Calculated properties

CrSbO4 [Cmmm, no. 65] by r2SCAN -> G_VRH 120.0 GPa, aggregate Young's modulus Y (VRH) 306.7 GPa, maximum spin magnetic moment on a single atom 2.848 μ_B, Poisson's ratio (Hill) 0.278, polycrystalline longitudinal elastic wave velocity v_l 8.005 km s⁻¹, v_t (polycrystal) 4.437 km s⁻¹
Cd4Se2STe [P1], P1 order with 80% unlike pairs by Stillinger-Weber (force field) -> G_VRH 29.39 GPa, aggregate Young's modulus Y (VRH) 74.20 GPa, frequency of the highest optical mode at Γ in the computed cell 347.7 cm^-1, ΔE relative to the Cm configuration -6.229 meV per atom, Poisson's ratio (Hill) 0.263, polycrystalline longitudinal elastic wave velocity v_l 4.035 km s⁻¹